Simulation summary

1. monoclinic SnHgAg2Te3S (Cm, no. 8), tin-on-mercury antisite defect (Sn_Hg): the study of a defect in DD-RSH-CAM (with r2SCAN+rVV10's lattice and size correction) donor level below the CBM (DD-RSH-CAM) 0.45 eV, DD-RSH-CAM energy separation between the deepest defect level and the nearer of the VBM and CBM 0.25 eV
2. red ZnP2, interstitial silicon atom (Si_i): the study of a defect in DD-RSH-CAM (with r2SCAN's lattice and size correction) donor level below the CBM (DD-RSH-CAM) 1.14 eV, defect acceptor ionization energy EA − EV from DD-RSH-CAM 1.95 eV, DD-RSH-CAM energy separation between the deepest defect level and the nearer of the VBM and CBM 1.04 eV
3. rhombohedral ordered ZnSe0.25S0.75 (R3m, no. 160), interstitial fluorine atom (F_i): the study of a defect in DD-RSH-CAM (with r2SCAN's lattice and size correction) donor level below the CBM (DD-RSH-CAM) 2.70 eV, defect acceptor ionization energy EA − EV from DD-RSH-CAM 0.66 eV, DD-RSH-CAM energy separation between the deepest defect level and the nearer of the VBM and CBM 0.66 eV
4. orthorhombic InAgS2, interstitial nitrogen atom (N_i): the study of a defect in DD-RSH-CAM (in r2SCAN's lattice) donor level below the CBM (DD-RSH-CAM) 1.48 eV, DD-RSH-CAM energy separation between the deepest defect level and the nearer of the VBM and CBM 0.74 eV
5. trigonal AlGeO3 (P-31m, no. 162), magnesium-for-aluminum substitution (Mg_Al): the study of a defect in DD-RSH-CAM (with r2SCAN's lattice and size correction) donor level below the CBM (DD-RSH-CAM) 6.41 eV, defect acceptor ionization energy EA − EV from DD-RSH-CAM 1.26 eV, DD-RSH-CAM energy separation between the deepest defect level and the nearer of the VBM and CBM 1.26 eV
6. tetragonal ordered Mg0.75Cd0.25Te (P-4m2, no. 115), titanium-for-cadmium substitution (Ti_Cd): the study of a defect in DD-RSH-CAM (with r2SCAN+rVV10's lattice and size correction) donor level below the CBM (DD-RSH-CAM) 2.13 eV, DD-RSH-CAM energy separation between the deepest defect level and the nearer of the VBM and CBM 1.23 eV
7. cubic ordered Mg0.25Hg0.75Te (P-43m, no. 215), mercury self-interstitial (Hg_i): a hydrogen-like model (on r2SCAN+rVV10's band mass) (remark: a hydrogen-like estimate) donor level below the CBM (DD-RSH-CAM) 0.00 eV, DD-RSH-CAM energy separation between the deepest defect level and the nearer of the VBM and CBM 0.01 eV
8. wurtzite CdTe, interstitial hydrogen atom (H_i): the study of a defect in DD-RSH-CAM (with r2SCAN's lattice and size correction) donor level below the CBM (DD-RSH-CAM) 0.45 eV, defect acceptor ionization energy EA − EV from DD-RSH-CAM 1.49 eV, DD-RSH-CAM energy separation between the deepest defect level and the nearer of the VBM and CBM 0.45 eV, formation energy of interstitial H⁺ with the Fermi level at the valence band maximum (DD-RSH-CAM, H2 gas reference) 0.87 eV
9. monoclinic MoO8N2 (P2_1/c, no. 14), carbon-for-nitrogen substitution (C_N): the study of a defect in DD-RSH-CAM (with r2SCAN+rVV10's lattice and size correction) donor level below the CBM (DD-RSH-CAM) 5.59 eV, defect acceptor ionization energy EA − EV from DD-RSH-CAM 4.22 eV, DD-RSH-CAM energy separation between the deepest defect level and the nearer of the VBM and CBM 2.84 eV
10. rhombohedral Al2MgSe2S2 (R-3m, no. 166), sodium-for-magnesium substitution (Na_Mg): the study of a defect in DD-RSH-CAM (with r2SCAN+rVV10's lattice and size correction) donor level below the CBM (DD-RSH-CAM) 2.86 eV, defect acceptor ionization energy EA − EV from DD-RSH-CAM 1.14 eV, DD-RSH-CAM energy separation between the deepest defect level and the nearer of the VBM and CBM 1.14 eV
11. HoSeBr (Pmmn), interstitial I: the study of a defect in DD-RSH-CAM (with r2SCAN+rVV10's lattice and size correction) (remark: 4f levels left out) donor level below the CBM (DD-RSH-CAM) 2.22 eV, defect acceptor ionization energy EA − EV from DD-RSH-CAM 1.64 eV, DD-RSH-CAM energy separation between the deepest defect level and the nearer of the VBM and CBM 1.64 eV
12. tetragonal AgBaSF (P4/nmm, no. 129), sulfur self-interstitial (S_i): the study of a defect in DD-RSH-CAM (with r2SCAN's lattice and size correction) donor level below the CBM (DD-RSH-CAM) 2.95 eV, defect acceptor ionization energy EA − EV from DD-RSH-CAM 2.88 eV, DD-RSH-CAM energy separation between the deepest defect level and the nearer of the VBM and CBM 0.45 eV
13. 2H-SiC, interstitial manganese atom (Mn_i): the study of a defect in DD-RSH-CAM (with r2SCAN's lattice and size correction) donor level below the CBM (DD-RSH-CAM) 0.88 eV, DD-RSH-CAM energy separation between the deepest defect level and the nearer of the VBM and CBM 1.22 eV
14. tetragonal Ga2ZnSiAs4 (I-42m, no. 121), interstitial silver atom (Ag_i): a hydrogen-like model (on r2SCAN's band mass) (remark: a hydrogen-like estimate) donor level below the CBM (DD-RSH-CAM) 0.01 eV, DD-RSH-CAM energy separation between the deepest defect level and the nearer of the VBM and CBM 0.01 eV
15. fergusonite NbLuO4, silicon-for-niobium substitution (Si_Nb): the study of a defect in DD-RSH-CAM (with r2SCAN's lattice and size correction) donor level below the CBM (DD-RSH-CAM) 4.37 eV, defect acceptor ionization energy EA − EV from DD-RSH-CAM 2.09 eV, DD-RSH-CAM energy separation between the deepest defect level and the nearer of the VBM and CBM 2.09 eV
16. beta-GaSe (P6_3/mmc, no. 194), interstitial nickel atom (Ni_i): the study of a defect in DD-RSH-CAM (with r2SCAN+rVV10's lattice and size correction) donor level below the CBM (DD-RSH-CAM) 0.15 eV, DD-RSH-CAM energy separation between the deepest defect level and the nearer of the VBM and CBM 0.60 eV
17. triclinic ordered Hf0.25Zr0.75O2 (P1, no. 1), chlorine-for-oxygen substitution (Cl_O): the study of a defect in DD-RSH-CAM (on r2SCAN's structures) donor level below the CBM (DD-RSH-CAM) 0.83 eV, defect acceptor ionization energy EA − EV from DD-RSH-CAM 5.71 eV, DD-RSH-CAM energy separation between the deepest defect level and the nearer of the VBM and CBM 0.83 eV
18. monoclinic Li4C3 (C2/m, no. 12), lithium-on-carbon antisite defect (Li_C): a hydrogen-like model (on r2SCAN's band mass) (remark: a hydrogen-like estimate) donor level below the CBM (DD-RSH-CAM) 0.05 eV
19. M'-LuTaO4 (P2/c), Zr on Ta's site: the study of a defect in DD-RSH-CAM (with r2SCAN's lattice and size correction) donor level below the CBM (DD-RSH-CAM) 5.21 eV, defect acceptor ionization energy EA − EV from DD-RSH-CAM 1.93 eV, DD-RSH-CAM energy separation between the deepest defect level and the nearer of the VBM and CBM 1.93 eV
20. orthorhombic Zn2BaO3 (Immm, no. 71), interstitial fluorine atom (F_i): the study of a defect in DD-RSH-CAM (in r2SCAN's lattice) donor level below the CBM (DD-RSH-CAM) 3.38 eV, defect acceptor ionization energy EA − EV from DD-RSH-CAM 1.66 eV, DD-RSH-CAM energy separation between the deepest defect level and the nearer of the VBM and CBM 1.66 eV
21. CsSrCl3 (Pnma), interstitial Cl: the study of a defect in DD-RSH-CAM (with r2SCAN+rVV10's lattice and size correction) donor level below the CBM (DD-RSH-CAM) 5.92 eV, defect acceptor ionization energy EA − EV from DD-RSH-CAM 3.19 eV, DD-RSH-CAM energy separation between the deepest defect level and the nearer of the VBM and CBM 3.19 eV
22. trigonal ordered Mg0.2Zn0.8Se (P3m1, no. 156), interstitial phosphorus atom (P_i): the study of a defect in DD-RSH-CAM (with r2SCAN's lattice and size correction) donor level below the CBM (DD-RSH-CAM) 1.74 eV, defect acceptor ionization energy EA − EV from DD-RSH-CAM 2.02 eV, DD-RSH-CAM energy separation between the deepest defect level and the nearer of the VBM and CBM 1.47 eV
23. orthorhombic In2BiSe4I (Pnma, no. 62), interstitial sulfur atom (S_i): the study of a defect in DD-RSH-CAM (with r2SCAN+rVV10's lattice and size correction) donor level below the CBM (DD-RSH-CAM) 1.66 eV, defect acceptor ionization energy EA − EV from DD-RSH-CAM 2.00 eV, DD-RSH-CAM energy separation between the deepest defect level and the nearer of the VBM and CBM 0.80 eV
24. layered monoclinic GeSe2, interstitial cobalt atom (Co_i): the study of a defect in DD-RSH-CAM (with r2SCAN+rVV10's lattice and size correction) donor level below the CBM (DD-RSH-CAM) 1.11 eV, defect acceptor ionization energy EA − EV from DD-RSH-CAM 2.13 eV, DD-RSH-CAM energy separation between the deepest defect level and the nearer of the VBM and CBM 1.15 eV